Simulation summary

[rev-vdW-DF2] clean Al(111), ordered monolayer of the carboxylic acid C13H23F3O2 (R-COOH → RCOO* + ½ H2, R = 12,12,12-trifluorododecyl), 3.63 molecules/nm², 1 per cell (remark: not checked against measurements): work function of the surface without the monolayer = 4.27 eV